DFT results

## NaMnH3 (space group Pm-3m)
DFT (PBEsol) results
remark: not the ground state
theoretical energy gap: 0.3 eV